DFT results

compound & symmetry & case & functional & remark & result \\
\hline
Rb$_{2}$SiF$_{6}$ (110) surface & Fm$\bar{3}$m & slab thickness = 12.2 Å & DFT (r2SCAN) & - & ionization potential 8.5 eV \\
ordered Cd$_{0.5}$Zn$_{0.5}$Cl$_{2}$ & C2/m & - & revPBE+D3(BJ) & doubtful: it includes the strain energy of another functional's geometry & formation energy -1.2 eV/atom \\
YSc2AlN4 & R3m & neutral Y vacancy, 32-atom cell & DFT (LDA) & - & mean outward displacement of first-shell atoms from the defect site 0.108 Å; maximum displacement of a host atom from its unrelaxed position 0.121 Å \\
Al$_{4}$As$_{3}$PO$_{16}$ & I$\bar{4}$ & - & MACE-MPA-0 (machine-learned potential) & - & compression modulus 23 GPa \\